{"compound": "CuH6N2Br", "space_group": "C2/c", "system": "lead atom occupying a copper lattice site (PbCu), 1 in 4", "method": "rVV10", "substitution energy [eV]": 0.86}
{"compound": "VMo3Se8", "space_group": "P-6m2", "system": "chromium atom occupying a molybdenum lattice site (Cr_{Mo}) (site 2 of 2), 1 in 9", "method": "rVV10", "substitution energy [eV]": 0.74}
{"compound": "Pd13Mo3", "space_group": "Amm2", "system": "platinum atom occupying a palladium lattice site (PtPd) (site 1 of 7), 1 in 26", "method": "HSE06 hybrid DFT", "substitution energy [eV]": -0.23}
{"compound": "ZrY2CaP4", "space_group": "P2/m", "system": "scandium atom occupying a zirconium lattice site (ScZr), 1 in 4", "method": "DFT (PBEsol)", "substitution energy [eV]": 0.30}
{"compound": "MnTiTe4", "space_group": "P-3m1", "system": "antimony atom occupying a tellurium lattice site (SbTe) (next to 3 Ti), 1 in 16", "method": "r2SCAN+rVV10", "substitution energy [eV]": 1.12}
{"compound": "BiCu2TlCl6", "space_group": "R-3", "system": "antimony atom occupying a bismuth lattice site (SbBi), 1 in 4", "method": "r2SCAN meta-GGA", "substitution energy [eV]": 0.72}
{"compound": "MoTa5", "space_group": "P-3m1", "system": "manganese atom occupying a molybdenum lattice site (MnMo), 1 in 6", "method": "MACE-MPA-0 (machine-learned potential)", "substitution energy [eV]": 0.24}
{"compound": "CaCs2Cl2I2", "space_group": "I4/mmm", "system": "tellurium atom occupying an iodine lattice site (TeI), 1 in 10", "method": "r2SCAN meta-GGA", "substitution energy [eV]": 2.70}
{"compound": "BiSnRb", "space_group": "P63mc", "system": "aluminum atom occupying a tin lattice site (AlSn), 1 in 8", "method": "AM05", "remark": "doubtful: it includes the strain energy of another functional's geometry", "substitution energy [eV]": 0.96}
{"compound": "Al5Cu2NiIr2", "space_group": "Amm2", "system": "cadmium atom occupying an aluminum lattice site (CdAl) (next to 6 Al, 6 Cu and 2 Ni), 1 in 20", "method": "DFT-LDA", "remark": "doubtful: it includes the strain energy of another functional's geometry", "substitution energy [eV]": 0.67}
{"compound": "RbCu2I3", "space_group": "Pnma", "system": "Cs substituting for Rb, 1 in 8", "method": "DFT (PBEsol)", "substitution energy [eV]": -0.15}
{"compound": "Hf3Zr3Co4Si6", "space_group": "Amm2", "system": "Ni substituting for Co (site 2 of 2), 1 in 12", "method": "HSE06 hybrid DFT", "substitution energy [eV]": -0.77}
{"compound": "In3Sc3Y2N8", "space_group": "C2/m", "system": "lutetium atom occupying an yttrium lattice site (LuY), 1 in 4", "method": "r2SCAN+rVV10", "substitution energy [eV]": -0.37}
{"compound": "Ga3ZnAu4Ba2", "space_group": "C222", "system": "lead atom occupying a gallium lattice site (PbGa) (4-fold site), 1 in 9", "method": "HSE06 hybrid DFT", "substitution energy [eV]": 0.16}
{"compound": "TiZr3Se8", "space_group": "R-3m", "system": "indium atom occupying a zirconium lattice site (InZr), 1 in 6", "method": "r2SCAN meta-GGA", "remark": "doubtful: it includes the strain energy of another functional's geometry", "substitution energy [eV]": 3.99}
{"compound": "ZrPt3Al2", "space_group": "P63/mmc", "system": "Zn substituting for Al, 1 in 12", "method": "HSE06 hybrid DFT", "substitution energy [eV]": 0.91}
{"compound": "Zn4Hg2STe5", "space_group": "P1", "system": "aluminum atom occupying a zinc lattice site (AlZn) (site 4 of 4), 1 in 12", "method": "r2SCAN+D3(BJ)-ATM", "remark": "doubtful: it includes the strain energy of another functional's geometry", "substitution energy [eV]": 0.59}
{"compound": "GaMo6Si", "space_group": "Pm-3", "system": "arsenic atom occupying a silicon lattice site (AsSi), 1 in 4", "method": "DFT (PBEsol)", "substitution energy [eV]": 0.94}
{"compound": "L12 Ru3Nb", "space_group": "Pm-3m", "system": "chromium atom occupying a niobium lattice site (CrNb), 1 in 8", "method": "DFT (PBEsol)", "remark": "doubtful", "substitution energy [eV]": 1.00}
{"compound": "AlInCu2Te4", "space_group": "I-4", "system": "germanium atom occupying an indium lattice site (GeIn), 1 in 5", "method": "TM", "remark": "doubtful: it includes the strain energy of another functional's geometry", "substitution energy [eV]": 1.23}
{"compound": "Nb5Se4", "space_group": "I4/m", "system": "hafnium atom occupying a niobium lattice site (HfNb) (12-fold site), 1 in 15", "method": "MACE-MPA-0 (machine-learned potential)", "substitution energy [eV]": -0.21}
{"compound": "CdCN2", "space_group": "R-3m", "system": "Sn substituting for Cd, 1 in 8", "method": "HSE06 hybrid DFT", "remark": "doubtful: it includes the strain energy of another functional's geometry", "substitution energy [eV]": 1.14}
{"compound": "Sn2SiGe3", "space_group": "Pmm2", "system": "bismuth atom occupying a germanium lattice site (BiGe) (next to 2 Ge and 2 Si), 1 in 12", "method": "r2SCAN+SOC", "remark": "doubtful: it includes the strain energy of another functional's geometry", "substitution energy [eV]": 1.07}
{"compound": "Ni5SnGe", "space_group": "P4/mmm", "system": "As substituting for Ge, 1 in 4", "method": "DFT (PBEsol)", "substitution energy [eV]": -0.25}
{"compound": "aluminum (Al)", "space_group": "I4/mmm", "system": "gold at a substitutional site (AuAl), 1 in 36", "method": "HSE06 hybrid DFT", "remark": "doubtful: it includes the strain energy of another functional's geometry", "substitution energy [eV]": -0.51}
{"compound": "Heusler AlRu2Nb", "system": "iron atom occupying an aluminum lattice site (FeAl), 1 in 8", "method": "PET-OMat-S (machine-learned potential)", "substitution energy [eV]": 2.26}
{"compound": "SnPt2La5", "space_group": "Fmmm", "system": "strontium atom occupying a lanthanum lattice site (SrLa) (3-fold site), 1 in 20", "method": "r2SCAN+rVV10", "substitution energy [eV]": 0.36}
{"compound": "PdYBa2O6", "space_group": "Fm-3m", "system": "scandium atom occupying an yttrium lattice site (ScY), 1 in 4", "method": "r2SCAN meta-GGA", "substitution energy [eV]": 0.06}
{"compound": "Ga7Te10", "space_group": "R32", "system": "platinum atom occupying a tellurium lattice site (PtTe) (site 3 of 5), 1 in 20", "method": "DFT (PBEsol)", "substitution energy [eV]": 0.92}
{"compound": "Sn4Rh3", "space_group": "R-3m", "system": "silver atom occupying a rhodium lattice site (AgRh) (next to 2 Rh and 6 Sn), 1 in 12", "method": "DFT (PBEsol)", "substitution energy [eV]": 0.59}
{"compound": "CdHgZn2Se4", "space_group": "P1", "system": "In substituting for Zn (site 2 of 2), 1 in 8", "method": "r2SCAN meta-GGA", "substitution energy [eV]": 0.95}
{"compound": "Heusler AlCo2Ti", "system": "silicon atom occupying an aluminum lattice site (SiAl), 1 in 8", "method": "PET-OMat-S (machine-learned potential)", "substitution energy [eV]": -0.33}